Calculated properties

C<sub>2</sub>H<sub>4</sub> on Ir(100) was studied in detailed balance with unit sticking on optB88-vdW//rev-vdW-DF2 (remark: the same calculation in rev-vdW-DF2 missed its lab check on binding energies), where its log10 of the thermal desorption rate constant k<sub>des</sub> in s⁻¹ at 200 °C equals -0.1, its log10 of the thermal desorption rate constant k<sub>des</sub> in s⁻¹ at 300 °C equals 2.8 and its log10 of the thermal desorption rate constant k<sub>des</sub> in s⁻¹ at 400 °C equals 4.8.
An O atom (bonded to 3 Ga; 2.84 Å from the defect) at interstitial H (charge -1; as H on metal; nearest metals Ga at 1.6 Å, Zn at 2.2 Å, Zn at 2.8 Å, Ga at 2.9 Å and Ga at 3.0 Å) in amorphous Ga-Zn-O with Ga:Zn = 5:1 was studied in r2SCAN (remark: such values missed their lab check; a learned potential made the glass; usually not the lowest form at this charge), where its electric quadrupole coupling constant C_Q of the O-17 nucleus equals 6.04 MHz and its asymmetry parameter η of the electric field gradient tensor equals 0.10.
Within PBEsol, adsorbed atomic I on the (0001) surface of Ru (P63/mmc) (unreconstructed, with the B step (close-packed, with a triangular microfacet), on the vicinal (01-19) surface with terraces 10.5 Å wide on average, between A and B steps in turn, one I per 8.1 Å of step, with I at the step, bonded to 1 Ru of the step's edge and 1 Ru of the terrace) (remark: not checked against measurements; on a coarse k-mesh; may be a saddle) is found to have an energy relative to the most stable step site of 0.51 eV.
Within RPBE, Co diffusion along the Ru(0001)/N-terminated TiN(111) coincidence interface (matched at 16:13 surface cells, rotated by 13.9°, TiN strained by 0.3% and 0.3%) (remark: the same calculation in r2SCAN missed its lab check; an idealized interface) is found to have an energy of substitutional Co above the most favourable Co configuration there of 0.00 eV, a relative energy of the substitutional Co–vacancy pair on Ru sites, referenced to the most stable Co state there of 0.67 eV and an energy penalty for Co as an interstitial or interstitialcy relative to its most stable state there of 2.14 eV.
Within optB88-vdW//rev-vdW-DF2, the reaction Hf(CH3)2Cp2(g) + 1/2 Si2Cl6(g) + 11/2 H2(g) → HfSi(s) + 6 C2H4(g) + 3 HCl(g) (remark: this method missed its lab check, putting depositions too far uphill) is found to have a ΔE<sub>rxn</sub> (electronic) of 3.94 eV, a reaction free energy ΔG(T = 200 °C, p<sub>i</sub> = 1 bar for each gas) of 2.30 eV, a reaction free energy ΔG(T = 300 °C, p<sub>i</sub> = 1 bar for each gas) of 1.86 eV and a reaction free energy ΔG(T = 400 °C, p<sub>i</sub> = 1 bar for each gas) of 1.44 eV.
Within RPBE//r²SCAN+rVV10, the reaction H2O(g) + Cl* → OH* + HCl(g) (exchange with a surface group; the molecule's H atom bonds to the surface group's Cl atom, and the rest of the molecule stays on the surface) at a surface Ga atom on otherwise clean GaN(11-20) (a neighbouring N bears H, 1.14 nm² cell) (remark: not checked against measurements; no saddle was found; the barrier may be largely the molecule's release from another site) is found to have a forward barrier from the adsorbed state of 1.57 eV.
a free-standing (101) film of 6 cation layers cut from tetragonal (P42/nmc) HfO2 (indexed on a 3.6 × 3.6 × 5.2 Å cell, bare, doped with 2 Lu for Hf and 1 O vacancy per 45 Å² cell, dopants in the outermost cation layer) was studied in r²SCAN+rVV10 (remark: this method missed its lab check; the doped film is only metastable; includes the doped film's leaving its phase with the dopants in the middle), where its E(Lu at site) − E(Lu at mid-film), negative if favorable equals -0.055 eV per Lu.
Within r²SCAN+rVV10, one Se atom on free-standing monolayer h-BN with a four-atom hole (one N and its three neighbours) whose 6 rim atoms are replaced by O (where it lands) (remark: within the noise) is found to have a maximum guest harmonic frequency in the rigid-sheet approximation of 45 1/cm, an ω<sub>harm</sub> of the guest (2nd highest mode, fixed sheet) of 28 1/cm and a 3rd highest harmonic vibrational frequency of the guest (sheet fixed) of 23 1/cm.
Within r2SCAN, an O atom (bonded to 3 Ga; 3.86 Å from the defect) at an O vacancy holding one H (charge +1; as H on metal; the missing O was bonded to 3 Ga; nearest metals Ga at 1.9 Å, Ga at 2.0 Å, Ga at 2.4 Å, Ga at 2.8 Å and Ga at 3.6 Å) in amorphous Ga<sub>2</sub>O<sub>3</sub> (remark: not checked against measurements; a learned potential made the glass; without the cell's charged background, about 0.2 eV higher per unit of positive charge; with the core hole its sign may differ) is found to have an initial-state contribution to the O 1s binding energy shift from the average over O atoms in the defect-free film of 0.44 eV and an O 1s binding energy shift in the initial-state approximation, relative to the same atom without the defect of -0.02 eV.
Within PBEsol on r²SCAN geometries, calcium diffusing by the vacancy mechanism in Au-Al compound AuAl<sub>2</sub> (Fm-3m) (on Al's site, paired with a vacancy of Al, rich limits set by the pure elements or spontaneous vacancies, ignoring other compounds) (remark: the same calculation in r2SCAN missed its lab check; may not be converged with the cell's size; diffusion in real samples may be far faster) is found to have a diffusion activation energy at the equilibrium vacancy concentration under Au-rich conditions of 1.70 eV and a diffusion activation energy at the equilibrium vacancy concentration under Al-rich conditions of 2.38 eV.
MgZnO<sub>2</sub> (Pmc21) with Sb replacing 6.25% of the Zn atoms, i.e. 1.3×10²¹ Sb atoms per cm³ (ordered alloy, periodic array of neutral dopants, at the undoped r2SCAN lattice, site symmetry m, no spin-orbit coupling) was studied in TASK on r²SCAN geometries (remark: not checked against measurements; another form is close in energy, and other methods may prefer it; the band is ill-defined, so it's taken as rigid; the Fermi level is uncertain; dopant states pin the Fermi level, so the carrier count is an estimate), where its E<sub>F</sub> − E<sub>C</sub> equals 0.695 eV.
Within ωB97M-V//ωB97X-D3(BJ), the gas-phase dissociation ScCl2(NMe2)⁺ → ScCl2 + NMe2⁺ (rearranged) (remark: not checked against measurements; unsure, as CCSD(T) disagrees) is found to have an E<sub>diss</sub> at 0 K of 1.34 eV.
Within PBEsol ΔSCF on HSE06 geometries, a Hf atom (bonded to 6 O at 1.96 to 2.33 Å; 2.3 Å from the defect's centre; 0.6 Å into the amorphous HfO2 from the interface) at an O vacancy (charge 0; 1.3 Å into the amorphous In2O3 from the interface) in a stack of a-HfO<sub>2</sub> on a-In<sub>2</sub>O<sub>3</sub> (remark: atoms' shifts narrowly missed their lab check; one small model of the interface; the frozen core made Hf's shifts 21% too large in test molecules) is found to have a Hf 4f core-level shift (CLS) referenced to the same atom in the defect-free cell of 0.00 eV, a Hf 4f core-level shift in the initial-state approximation, with respect to the same atom in the absence of the defect of 0.22 eV and a final-state component of the Hf 4f CLS vs. the same atom in the defect-free cell of -0.22 eV.
Within PBEsol on rescaled r²SCAN geometries, the bound I–vacancy pair, with the vacancy on the Ti site, in Ti<sub>2</sub>N (titanium nitride) (P4<sub>2</sub>/mnm) (I next to 8 Ti and 2 N, host N displaced off the lattice sites, including the vacancy's formation, I taken from I2 gas, removed Ti referred to the pure element) (remark: not checked against measurements) is found to have a solution energy E<sub>sol</sub> excluding zero-point energy of 4.75 eV and a solution energy including r2SCAN zero-point energy of 4.77 eV.
Within HSE06 on r²SCAN geometries, Ge-site Pd impurity at the 90-degree Shockley partial dislocation in Ge (Fd-3m) (Burgers vector 1/6⟨112⟩, line along ⟨110⟩, glide plane (111), core structure: glide set, with the double-period reconstruction, one defect per 16.1 Å of line) (remark: not checked against measurements; an electronic state is unsure) is found to have an equilibrium charge state q at the dislocation core for E<sub>F</sub> = E<sub>VBM</sub> + E<sub>g</sub>/2 of -2 e, a stable q (bulk site, E<sub>F</sub> − E<sub>V</sub> = E<sub>g</sub>/2) of 0.00 e, a (0/-2) transition level above the bulk valence band maximum for the defect at the dislocation core of 0.31 eV, a +1/0 charge-state transition energy in the bulk crystal, away from the dislocation, referenced to the bulk valence band edge of 0.07 eV, a 0/-1 charge-state transition energy in the bulk crystal, away from the dislocation, referenced to the bulk valence band edge of 0.44 eV and a -1/-2 charge-state transition energy in the bulk crystal, away from the dislocation, referenced to the bulk valence band edge of 0.65 eV.
Within PBEsol ΔSCF on r²SCAN+rVV10 geometries, a surface Zr atom (bonded to 6 O, and to N of the adsorbate; 1.5 Å below the adsorbate-free surface's top heavy atom; one of 2 alike) beside intact adsorbed HfCp(NMe2)3 on hydroxylated monoclinic ZrO2(-111), with 4.5 bridging OH per nm² (coverage 0.75 per nm²) (remark: its lab check passed, but had no case like this; partly dissociated, with a bond stretched by over 18%; its calibration, in a metal, may not carry over; at best metastable, as a reacted form is lower; a bond of the surface opens; less sure, as electrons probably drifted into a level that the hole pulls down; less sure for a transition metal in a compound) is found to have a Zr 3d5/2 core ionization energy (relative to the vacuum level of the surface with no adsorbate, calibrated using one experimental peak) of 185.74 eV.
Within r²SCAN+rVV10, polar orthorhombic (Pca21) ZrO2 with Sc on 6.25% of the cation sites, compensating vacancies on 1.56% of the O sites and uncompensated vacancies on 3.12% of the O sites (stress-free, one quasi-random Zr30Sc2O61 cell, uniform polarization reversal through the tetragonal structure) (remark: this method missed its lab check; probably an upper bound; real films switch at far lower fields) is found to have an intrinsic coercive field from the maximum slope of the switching path, forward of 7.2 MV/cm and a backward intrinsic coercive field (maximum-slope estimate from the switching path) of 6.9 MV/cm.
Within HSE06 ΔSCF on r²SCAN+rVV10 geometries, a C atom (in C4F6; bonded to 2 F and 2 C; one of 2 alike) of reacted hexafluorobutadiene (rearranged) on clean anatase TiO<sub>2</sub>(101) surface (coverage 0.86 per nm²) (remark: its lab check passed, but had no case like this; other products may be lower) is found to have a C 1s core ionization energy (relative to the vacuum level of the surface with no adsorbate, calibrated using one experimental peak) of 296.67 eV.
Within HSE06 on r²SCAN geometries, an O atom (bonded to 2 In and 2 Ga; 2.81 Å from the defect) at an O vacancy holding one H (charge -1; as H on metal; the missing O was bonded to 2 In and 2 Ga; nearest metals In at 1.6 Å, In at 2.0 Å, Ga at 2.2 Å, Ga at 3.0 Å and Ga at 3.3 Å) in amorphous In-Ga-O with In:Ga = 2:1 (remark: such values missed their lab check; a learned potential made the glass; it may ionize in a larger cell; metals trap two of the electrons, and in HSE06 such forms are almost never as stable as charge +1; includes a lasting rearrangement of the glass) is found to have an electric quadrupole coupling constant C_Q of the O-17 nucleus of 2.19 MHz.
Within r2SCAN, a Ga atom (bonded to 5 O; 2.64 Å from the defect) at interstitial H (charge +1; as a hydroxyl; nearest metals Ga at 2.6 Å, Ga at 2.6 Å, Ga at 2.7 Å, Ga at 3.1 Å and In at 3.3 Å) in amorphous In-Ga-O with In:Ga = 1:2 (remark: such values missed their lab check; a learned potential made the glass; includes a lasting rearrangement of the glass) is found to have a nuclear quadrupole coupling constant C_Q of ⁷¹Ga of -13.0 MHz and an asymmetry parameter η of the electric field gradient tensor of 0.48.
MoO<sub>2</sub>Br<sub>2</sub>(a) → MoO<sub>2</sub>Br(a) + Br(a) on Si-terminated t-MoSi<sub>2</sub>(112) predosed to a coverage of 5.6 I atoms/nm² (1.24 nm² cell) was studied in r²SCAN+rVV10//rev-vdW-DF2 (remark: the same calculation in rev-vdW-DF2 missed its lab check on clean surfaces' barriers; the surface itself rearranges; the layer rearranges into a higher form than its reference, and a lower one may exist; the search may have missed a lower arrangement of the layer), where its activation energy from the adsorbed reactant equals 1.20 eV, its E<sub>a</sub>,app (from the gas-phase reactant) equals -1.50 eV and its difference in gas-referenced transition-state energy between the covered and clean surfaces (covered − clean) equals 1.92 eV.
The etch step *In + *PH2 + HF(g) → *In-F + PH3(g) (HF turning PH2 into PH3; once the site has reacted with 2 HF) on bare InP(110) slab (1.47 nm² cell) was studied in rev-vdW-DF2//r²SCAN+rVV10 (remark: not checked against measurements; a higher saddle may lie on the way; the saddle covers only a later part of the step; the saddle covers only part of the step), where its reverse barrier from the adsorbed products equals 0.53 eV.
a parallel-plate capacitor of wurtzite-type AlN(0001) with both Nb(111) plates grounded (8 cation planes thick, bcc Nb strained to fit the film, abrupt single-domain model, planes counted from the interface that the polarization points away from) was studied in r²SCAN+rVV10 (remark: not checked against measurements; an electrode reconstructed), where its polar cation–anion off-centring along the film normal in cation layer 1 equals 0.61 Å, its polar cation–anion off-centring along the film normal in cation layer 2 equals 0.59 Å, its polar cation–anion off-centring along the film normal in cation layer 3 equals 0.59 Å, its polar cation–anion off-centring along the film normal in cation layer 4 equals 0.59 Å, its polar cation–anion off-centring along the film normal in cation layer 5 equals 0.59 Å and its polar cation–anion off-centring along the film normal in cation layer 6 equals 0.59 Å.
Within PBEsol, Hf migration by the interstitial mechanism in α-Al2O3 (R-3c) (path: the lowest for long-range travel along one line, charge +2) (remark: not checked against measurements) is found to have a lowest principal value of the elastic dipole difference, saddle point minus orientation-averaged ground state (positive = expansive) of -11.3 eV, an intermediate principal value of the saddle-point elastic dipole tensor relative to the orientation-averaged ground state (positive = expansive) of 2.2 eV and a largest principal value of the saddle-point elastic dipole tensor relative to the orientationally averaged ground-state dipole tensor (positive for lattice expansion) of 12.7 eV.